germanium, substitutional phosphorus dopant, global-minimum configuration found for each charge state / HSE06 hybrid DFT / relaxation volume in charge state +1 with the Fermi level at the valence band maximum -3.6 Å3 / V_rel (q = +1, EF = CBM) 4.5 Å3 / formation energy shift per percent of tensile biaxial (001) strain, q = +1, at EF = EV 21 meV/% / strain derivative of the defect formation energy under uniaxial tension along [110], charge state +1, Fermi level at the VBM 10 meV/%
amorphous In-Ga-Zn-O (In:Ga:Zn = 1:2:1), O atom (neighbours Ga at 1.85 Å (which has 4 O), Ga at 1.88 Å (4 O), Zn at 2.05 Å (5 O); 2.89 Å from the defect) at an O vacancy holding one H (charge 0; as H on metal; the missing O was bonded to 1 In and 2 Ga; nearest metals In at 1.7 Å, Ga at 1.8 Å, In at 2.7 Å, Ga at 2.8 Å and Ga at 3.3 Å) / LAK on r2SCAN geometries (remark: not checked against measurements; a learned potential made the glass; it may ionize in a larger cell; this form is never the stable one in HSE06) / A_iso(¹⁷O) -103 MHz / ¹⁷O hyperfine principal value (smallest in magnitude) -91.0 MHz / intermediate-magnitude principal value of the ¹⁷O hyperfine tensor -92.0 MHz / largest-magnitude principal value of the ¹⁷O hyperfine tensor -125 MHz
gas-phase reaction TiCp2Me2 + NH3 → TiCp2Me(NH2) + CH4 / ωB97M-V//PBE0-D3(BJ) (remark: not checked against measurements) / ΔH_298K for the reaction -92.5 kJ mol⁻¹ / Gibbs free energy change of the reaction at 298 K and 1 bar -87 kJ mol⁻¹ / Gibbs free energy change of the reaction at 500 K and 1 bar -83 kJ mol⁻¹ / Gibbs free energy change of the reaction at 700 K and 1 bar -79 kJ mol⁻¹
gaseous SiF3, name: silicon trifluoride / r2SCAN-D4//ωB97X-D3(BJ) / adiabatic ionisation potential (AIP) 9.25 eV
aluminum arsenide, hydrogen interstitial, charge state -1 / r2SCAN meta-GGA / minimum principal value of the onsite force-constant tensor Φii of the hydrogen atom 2.3 eV/Å² / middle eigenvalue of the on-site force-constant matrix of H 3.8 eV/Å² / H self-force constant along the stiffest principal axis 4.6 eV/Å²
amorphous indium gallium oxide with an atomic In:Ga ratio of 3:1, In atom (bonded to 5 O; to 6 O without the defect; 3.02 Å from the defect) at an O vacancy (charge 0; the missing O was bonded to 4 In; nearest metals In at 1.9 Å, In at 2.1 Å, In at 2.3 Å, In at 3.0 Å and Ga at 3.2 Å) / HSE06 on r2SCAN geometries (remark: such values missed their lab check, which had only other elements; a learned potential made the glass; it may ionize in a larger cell) / C_Q(¹¹⁵In) -325 MHz
S substituting for Co at the Σ9 (221)[1-10] symmetric tilt grain boundary in fluorite CoSi2, one solute atom per 1.27 nm² / r2SCAN meta-GGA (remark: not checked against measurements) / Rice-Wang embrittlement energy per solute atom, signed negative for embrittlers and positive for cohesion enhancers, solute at its lowest-energy site on either fracture surface -2.58 eV / W_sep(segregated) − W_sep(clean), solute at the lowest-energy site on either fracture surface -0.33 J/m² / solute segregation energy to the free surface of CoSi2, substitutional bulk reference, most favourable site on either fracture surface (negative favours segregation) -2.56 eV
zinc blende GeSi, zinc on the silicon site, ordered structure, -2 charge state, electron-phonon scattering neglected / HSE06 (partly with r2SCAN force constants) + T-matrix and Boltzmann transport (remark: the same calculation in r2SCAN missed its lab check on dopants that give free carriers; the real, disordered material conducts heat much less well) / defect density threshold for 10% suppression of κph at T = 300 K 3.6e+18 cm^-3 / defect density threshold for 50% suppression of κph at T = 300 K 7.2e+19 cm^-3
aluminum nitride, complex formed by boron on the aluminum site and a nitrogen vacancy defect, charge +1, atom: N with 1 B at 1.53 Å and 3 Al at 1.96 to 1.98 Å, 1.5 Å from the defect / r2SCAN meta-GGA (remark: the vacancy's electrons may be shared out unevenly) / N Bader charge q (ground state) -2.35 e / Bader charge difference Δq of N (defective minus pristine crystal) 0.05 e
isolated system of one neutral rhodium atom and one neutral rhenium atom, lowest electronic state found, relative to the separated-atom limit / scalar-relativistic CCSD(T) (remark: not checked against measurements; lacks spin-orbit coupling, which matters here; less sure, as one determinant describes the pair poorly) / two-body interaction energy at 2 Å separation -1.312 eV / two-body interaction energy at 2.2 Å separation -2.001 eV
amorphous indium zinc oxide with an atomic In:Zn ratio of 1:5, 12 non-hydroxyl O atoms (those within 4 Å of the defect) at interstitial H (charge +1; as a hydroxyl; nearest metals Zn at 2.4 Å, Zn at 2.4 Å, Zn at 2.4 Å, Zn at 2.5 Å and Zn at 2.5 Å) / r2SCAN meta-GGA (remark: not checked against measurements; a learned potential made the glass; without the cell's charged background, about 0.2 eV higher per unit of positive charge) / average initial-state O 1s core-level binding energy shift relative to the same atoms in the defect-free structure 0.04 eV
P2/Rh(211) / optB88-vdW//rev-vdW-DF2 (remark: the same calculation in rev-vdW-DF2 missed its lab check; a pose with a barely broken bond is lower; some starts fell apart, so it may be short-lived) / E_f (vs. PH3(g), H2(g)) -4.10 eV
ruthenium aluminide (space group Pm-3m), diffusion of interstitial hydrogen, tunneling neglected, 1 bar H2, assuming a dilute solution and no compound formation / PBEsol + harmonic transition-state theory on rescaled r2SCAN geometries and vibrations (remark: not checked against measurements) / base-10 logarithm of the permeability in atoms per meter per second at 100 °C 13.7 / base-10 logarithm of the permeability in atoms per meter per second at 400 °C 16.3 / base-10 logarithm of the permeability in atoms per meter per second at 800 °C 17.4
amorphous In-Ga-Zn-O (In:Ga:Zn = 1:4:1), Ga atom (bonded to 4 O; 2.42 Å from the defect) at interstitial H (charge -1; as a hydroxyl; nearest metals Ga at 2.4 Å, Ga at 2.5 Å, In at 2.6 Å, Ga at 2.7 Å and In at 2.9 Å) / r2SCAN meta-GGA (remark: such values missed their lab check; a learned potential made the glass; metals trap two of the electrons, and in HSE06 such forms are almost never as stable as charge +1; includes a lasting rearrangement of the glass) / ⁷¹Ga quadrupole coupling constant (C_Q) 11.3 MHz / asymmetry parameter η of the electric field gradient tensor 0.46
bare Ru(0001) versus methylated amorphous SiO2 (SiOCH model) with 2.8 Si-CH3 per nm² and 1.4 OH per nm², initial uptake of RuO4 after the inhibitor butylphosphonic acid (100 Pa; a layer with a one-molecule gap in each cell wherever it stays, which leaves SiOCH with none), precursor gas at 10 Pa / transition-state theory on optB88-vdW//r2SCAN+rVV10 (no better than guessing on published processes) (remark: r2SCAN+rVV10 missed its lab check on sticking probabilities; first steps on ideal surfaces, not a film's selectivity; one patch of a glass that a learned potential made; the slab may have a lower form; this approach missed its lab check on selectivity; uptake on Ru(0001) is rough; uptake on SiOCH may be too low) / log10 of the uptake rate ratio of Ru(0001) to SiOCH at 150 °C 12.0 / log10 of the uptake rate ratio of Ru(0001) to SiOCH at 250 °C 10.5
bare Mo(110), dicarbonyl(methylcyclopentadienyl)(nitrosyl)molybdenum adsorbed on a full inhibitor layer of acetylacetone (enol) (bound by Hacac → C5H7O2* + ½ H2; 3.3 per nm²), less one molecule per cell,, 1.54 nm² cell / optB88-vdW//r2SCAN+rVV10 (remark: not checked against measurements) / non-dissociative adsorption energy (negative if bound) -0.96 eV
Ge:Sb (Fd-3m, [Sb] = 3.4×10²⁰ cm⁻³, 0.781% of Ge sites), periodically doped with neutral impurities, r2SCAN cell parameters from before doping, excluding SOC, CB edge read at the L point / HSE06 on r2SCAN geometries (remark: not checked against measurements; the band edge that is followed isn't the host's outermost in this method) / calculated host Eg without dopants 0.736 eV
amorphous InGaZnO4 cooled from the melt at 270 K/ps, O atom (bonded to 1 In, 1 Ga and 1 Zn; 3.83 Å from the defect) (the lower in coupling of 2 such) at an O vacancy (charge +2; the missing O was bonded to 2 In and 1 Zn; nearest metals Zn at 2.0 Å, In at 2.5 Å, In at 2.6 Å, Zn at 2.8 Å and Zn at 3.0 Å) / r2SCAN meta-GGA (remark: such values missed their lab check; a learned potential made the glass; includes a lasting rearrangement of the glass; the sign means little, as η is near 1) / NQCC C_Q for ¹⁷O 4.53 MHz / asymmetry parameter η of the electric field gradient tensor 0.90
amorphous indium zinc oxide with an atomic In:Zn ratio of 1:3, O atom (bonded to 3 In and 1 Zn at 1.98 to 2.31 Å), pristine, quenched model 2 / HSE06 on r2SCAN geometries (remark: such values missed their lab check; a learned potential made the glass; the sign means little, as η is near 1) / NQCC C_Q for ¹⁷O 1.62 MHz
CCHCHCHCCC* dissociation into CCHCHCHC* and C2* on the Al/Ni-terminated NiAl(110) surface / optB88-vdW//rev-vdW-DF2 (remark: the same calculation in rev-vdW-DF2 missed its lab check) / ETS − EIS, with the adsorbed reactant as initial state 1.04 eV
CCHCH(O)CH2CC* + O* -> CCCH2CH(O)CC* + OH* on W (110) / rev-vdW-DF2 / transition-state C–H bond length for the bond being broken 1.57 angstrom / H-O separation at the saddle point for the nascent bond 1.30 angstrom / imaginary frequency of the transition state (magnitude, rigid slab) 1529 cm-1 / total net Bader charge of the adsorbed species in the TS geometry -3.84 e / ZPE(TS) − ZPE(reactant state) -0.15 eV
tetragonal PbTiO3(001) thin film (space group P4mm) with chromium (001) top and bottom electrodes shorted together, tFE = 17 cation layers, PbO-terminated, BCC Cr strained to the ferroelectric's lattice, sharp interfaces, single domain / RPBE on r2SCAN+rVV10 geometries (remark: the same calculation in HSE06 missed its lab check; carriers spilled into the film in r2SCAN+rVV10, so barriers and fields reflect a pinned band edge, not the interface) / φBn at the interface where P points from the electrode into the film -0.13 eV / electron Schottky barrier height with polarization pointing toward the interface 0.02 eV / Schottky barrier for holes ΦBp (P away from the contact) 1.92 eV / hole SBH at the interface on the head side of the polarization vector 1.77 eV
4H-silicon carbide, complex formed by phosphorus on the silicon site and the hydrogen interstitial, 4H polytype, charge 0, Cs symmetry, local vibrational mode: the highest of 5 / HSE06 at r2SCAN's lattice / harmonic wavenumber ν̃ 1590 cm-1
F⁻-induced In–O bond scission in the In2O3 model cluster InF2(H2O)-OIn(OH)2(H2O) in water, 3 added explicit waters, c(etchant) = 1 mol/L, via initial addition of the new group to the metal / ωB97M-V/SMD//B3LYP-D4 (remark: this method missed its lab check; includes the metal's uptake of water; the metal may hold too few waters; forms with a further bridge, which can be much lower, were left out) / relative electronic energy of the pre-reactive complex (separated reactants set to zero) -141.2 kJ mol⁻¹ / TS1 electronic energy relative to the free reactants (In-F bond forms) -115.9 kJ mol⁻¹ / ΔEel of the intermediate vs. separated reactants (scissile bond intact, new non-aqua ligand on the metal) -162.8 kJ mol⁻¹ / electronic energy of the second transition state (In–O bond breaking) with respect to the isolated reactants -113.4 kJ mol⁻¹ / ΔEel(separated reactants → product complex) -113.8 kJ mol⁻¹
bare alpha-Al2O3(0001), reaction AlCl3(PMe3)* + PMe3(g) → AlCl3(PMe3)2* at a top Al atom (originally bonded to 3 O), 1.37 nm² surface cell / ωB97M-V//r2SCAN+rVV10 (remark: not checked against measurements; a state may be metastable) / ΔE_rxn for the ligand-uptake step -0.20 eV
the gas-phase dissociative electron attachment e⁻ + Me2S → CH3SCH2⁻ (rearranged) + H, parent molecule: dimethyl sulfide / PBE0-D3(BJ)//ωB97X-D3(BJ) (remark: not checked against measurements) / thermochemical reaction threshold ΔE(0 K) 1.70 eV
silicon, complex formed by a substitutional carbon dopant and a substitutional nitrogen dopant, charge 0, spin 1/2, about C3v symmetry, nucleus: Si with 4 Si at 2.35 to 2.36 Å, 4.03 Å from the atom with the most spin, mean of 3 alike / HSE06 hybrid DFT (remark: sensitive to the k-mesh; the isotropic part lacks core polarization) / ²⁹Si A-tensor principal component of least magnitude 4.04 MHz / middle principal silicon-29 HFC value by magnitude 5.14 MHz / silicon-29 hyperfine interaction along the principal axis of strongest coupling 5.60 MHz
reaction H2* → 2 H* on Ir(111) precovered with 2.5 (MeCp) per nm², surface cell area 1.61 nm² / RPBE//rev-vdW-DF2 (remark: the saddle is mainly another motion than the bond's breaking; the clean surface's cell may differ in width; the clean surface's value is doubtful) / ETS(covered) − ETS(clean), both relative to the gas phase 0.46 eV
SiOC(CF3)(CHC(CF3)(O))/Ru(0001) / r2SCAN+rVV10//rev-vdW-DF2 (remark: the same calculation in rev-vdW-DF2 missed its lab check) / formation energy relative to H2O(g), CH4(g), SiH4(g), HF(g) and H2(g) 6.64 eV
gaseous ZrF3(NMe2), name: (dimethylamido)trifluorozirconium / binary-encounter-Bethe (BEB) theory on Hartree-Fock orbitals with an ωB97M-V threshold (remark: not checked against measurements; Hartree-Fock's electronic state may differ from DFT's) / total electron-impact ionization cross section at 70 eV 12.7 Å² / total electron-impact ionization cross section at 100 eV 13.1 Å² / total electron-impact ionization cross section at 200 eV 11.4 Å² / total electron-impact ionization cross section at 500 eV 7.20 Å² / total electron-impact ionization cross section at 1000 eV 4.50 Å²
wurtzite ZnO with 8.33% Na and 8.33% Y on the cation sublattice, no applied stress, one SQS realization with cell contents Zn40Na4Y4O48 / r2SCAN meta-GGA (remark: not checked against measurements) / a-axis length 3.321 angstrom / c-axis length 5.216 angstrom
gas-phase dissociative ionization e⁻ + InMe(NMe2) → InMe⁺ + NMe2 + 2 e⁻ / B2GP-PLYP-D3(BJ)//ωB97X-D3(BJ) (remark: not checked against measurements) / thermochemical reaction threshold ΔE(0 K) 8.39 eV